## polar Pca2₁ phase of Hf<sub>0.5</sub>Zr<sub>0.5</sub>O<sub>2</sub> with 6.25 cat.% Ce, stress-free, single Hf<sub>15</sub>Zr<sub>15</sub>Ce<sub>2</sub>O<sub>64</sub> special quasirandom structure, collective polarization reversal through the nonpolar tetragonal intermediate
DFT (r2SCAN) results
remark: not checked against measurements
transition-state energy for polarization switching, relative to the initial polar state: 50.9 meV per formula unit
energy of the polarization-reversed state with respect to the starting state, for a fixed dopant arrangement: 3.0 meV per formula unit
switched charge density along c divided by two (P<sub>s</sub>): 49.5 μC cm⁻²

## the gas-phase reaction Ni(CO)3(NH3) → Ni(CO)2(NH3) + CO
PBE0-D3(BJ) results
remark: this method missed its lab check
bond dissociation energy at 298 K (as an enthalpy): 110.5 kJ mol⁻¹
reaction entropy change at 298 K, 1 bar: 165 J/(mol K)

## AlHCl(a) → AlCl(a) + H(a) on the Mo(110) facet
optB88-vdW//rev-vdW-DF2 results
remark: this method puts whole depositions too far uphill
ΔE<sub>rxn</sub> (species adsorbed separately): -0.18 eV

## CuF(NH<sub>2</sub>) → Cu(NH<sub>2</sub>) + F (gas phase)
r2SCAN-D4//ωB97X-D3(BJ) results
remark: not checked against measurements; the double hybrid and the other functionals disagree
dissociation energy at 0 K: 4.71 eV

## amorphous multicomponent oxide with In, Ga and Zn cations in a mole ratio of 1:4:1, O atom (neighbours Ga at 1.85 Å (which has 4 O), Ga at 1.86 Å (4 O), Ga at 1.97 Å (5 O)), sample 2, generated by quenching, no defect introduced
r2SCAN ΔSCF results
remark: not checked against measurements; a learned potential made the glass
XPS chemical shift ΔE<sub>b</sub> of the O 1s level relative to its mean in the defect-free film: 0.19 eV

## Si(100)-(2×1):F with F–Si–Si–F dimers, Co atom (in C7H5CoO2; bonded to 7 C) of reacted CoCp(CO)2 (inserted into a surface Si-Si bond), areal coverage of 0.85 per square nanometer
HSE06 ΔSCF on r2SCAN+rVV10 geometries results
remark: not checked against measurements; other products may be lower; less sure for a transition metal in a compound
core-level Co 2p3/2 binding-energy shift (relative to Co bonded to 7 C in gaseous CoCp(CO)2): -0.39 eV

## low-density non-crystalline InGaZnO<sub>4</sub> (mass density 4.75 g/cm³), O atom (of a hydroxyl; neighbours Zn at 2.09 Å (which has 4 O), Zn at 2.11 Å (4 O), In at 2.26 Å (6 O); H at 0.975 Å; 0.98 Å from the defect) at interstitial H (charge +1; as a hydroxyl; nearest metals Zn at 2.4 Å, In at 2.5 Å, Zn at 2.6 Å, Ga at 3.3 Å and Ga at 3.7 Å)
r2SCAN with half a core hole results
remark: such values missed their lab check; a learned potential made the glass
chemical shift of the O K absorption edge onset vs. the same atom with the defect absent: 2.44 eV
O K-edge absorption centroid shift relative to the same atom without the defect: 1.16 eV

## gaseous InHBr2, name: dibromohydridoindium
ωB97X-D3(BJ) results
ω_1 (harmonic, 6 modes in ascending order): 71 cm-1
ω_2 (harmonic, 6 modes in ascending order): 262 cm-1
ω_3 (harmonic, 6 modes in ascending order): 284 cm-1
ω_4 (harmonic, 6 modes in ascending order): 381 cm-1
ω_5 (harmonic, 6 modes in ascending order): 477 cm-1
ω_6 (harmonic, 6 modes in ascending order): 1941 cm-1